DFT results

DFT-PBE predicts that hexagonal N2RuZr in P-6m2 has a ρ of 8.196 g/cm³, an avg. NN distance r_NN of 2.228 Å, a unit cell dimension a of 3.143 Å, a c-axis lattice parameter of 5.217 Å and an average Ru-site bond length (6 nearest neighbors) of 2.220 Å. DFT-r2SCAN predicts that YAlBN3 in P3m1 has a ρ of 4.149 g/cm³, an avg. NN distance r_NN of 1.787 Å, a unit cell dimension a of 3.147 Å, a c-axis lattice parameter of 7.873 Å and an average Y-site bond length (4 nearest neighbors) of 2.161 Å. DFT-PBEsol gives MgTe in Fm-3m a ρ of 4.898 g/cm³, an avg. NN distance r_NN of 2.953 Å, a unit cell dimension a of 5.906 Å and a minimum distance from Mg to any other atom of 2.953 Å. Measurements on MgTe (wurtzite, P63mc) find a density of 3.85 g/cm³. DFT-PBE gives cubic Na3PSe3 in P213 a ρ of 3.110 g/cm³, an avg. NN distance r_NN of 2.613 Å, a unit cell dimension a of 8.961 Å and an average P-site bond length (3 nearest neighbors) of 2.309 Å.